{"compound": "unsaturated bond on a Si atom bonded to three other Si atoms, close to the interface of Si2N2O on Si(001)", "system": "1.0 Å into the Si from interface 2, total charge 0, reaction: Si-H + HF → Si-F + H2", "method": "RPBE", "remark": "one path at one site in one model; the bonds that change differ from those named; not checked against measurements", "initial-state energy relative to the isolated neutral passivated site and gas-phase HF [eV]": 1.08, "E(TS) w.r.t. isolated passivated site (q = 0) + gas-phase HF [eV]": 2.52, "energy of the final configuration relative to an isolated uncharged passivated centre and one HF molecule in vacuum [eV]": 0.56, "reaction energy for infinitely separated reactants and products [eV]": -0.54}